amorphous gallium-zinc oxide (5:1 Ga:Zn), Ga atom (bonded to 5 O at 1.83 to 2.25 Å), pristine, quenched model 4 by r2SCAN (remark: such values missed their lab check; a learned potential made the glass) -> ⁷¹Ga quadrupolar coupling constant C_Q 24.4 MHz, asymmetry parameter of the nuclear quadrupole interaction 0.79
amorphous indium-gallium oxide (1:5 In:Ga), Ga atom (with a share of the trapped electrons; neighbours O at 1.95, 1.96, 1.97 and 2.01 Å; nearest metal Ga at 2.50 Å; 1.85 Å from the defect) at an O vacancy (charge 0; the missing O was bonded to 4 Ga; nearest metals Ga at 1.9 Å, Ga at 1.9 Å, Ga at 2.4 Å, Ga at 2.8 Å and Ga at 3.1 Å) by HSE06 on r2SCAN geometries (remark: such values missed their lab check; a learned potential made the glass; includes a lasting rearrangement of the glass) -> ⁷¹Ga quadrupolar coupling constant C_Q 23.9 MHz, asymmetry parameter of the nuclear quadrupole interaction 0.22
amorphous gallium-zinc oxide (1:1 Ga:Zn), Ga atom (bonded to 4 O; 3.45 Å from the defect) at an O vacancy holding one H (charge -1; as H on metal; the missing O was bonded to 2 Ga and 1 Zn; nearest metals Ga at 1.2 Å, Ga at 1.8 Å, Zn at 2.1 Å, Ga at 3.4 Å and Ga at 3.7 Å) by LAK on r2SCAN geometries (remark: such values missed their lab check; a learned potential made the glass; metals trap two of the electrons) -> ⁷¹Ga quadrupolar coupling constant C_Q 12.1 MHz
amorphous In-Ga-Zn-O (In:Ga:Zn = 1:4:1), Ga atom (neighbours O at 1.84, 1.85 and 1.86 Å; H at 1.67 Å; nearest metal Zn at 2.94 Å; 1.67 Å from the defect) at an O vacancy holding one H (charge +1; as H on metal; the missing O was bonded to 3 Ga; nearest metals Ga at 1.7 Å, Ga at 1.9 Å, Ga at 2.4 Å, Ga at 3.6 Å and Ga at 3.8 Å) by r2SCAN (remark: such values missed their lab check; a learned potential made the glass) -> ⁷¹Ga quadrupolar coupling constant C_Q 28.4 MHz, asymmetry parameter of the nuclear quadrupole interaction 0.35